1. a-InGaZnO$_4$ (low density, 4.75 g/cc), In atom (bonded to 5 O; 3.89 Å from the defect) at an O vacancy holding one H (charge -1; as H on metal; the missing O was bonded to 1 In and 3 Zn; nearest metals Zn at 1.7 Å, In at 2.0 Å, Zn at 2.3 Å, Zn at 3.1 Å and Zn at 3.2 Å): HSE06 on r2SCAN geometries (remark: such values missed their lab check, which had only other elements; a learned potential made the glass; it may ionize in a larger cell; metals trap two of the electrons, and in HSE06 such forms are almost never as stable as charge +1) ¹¹⁵In C_Q -113 MHz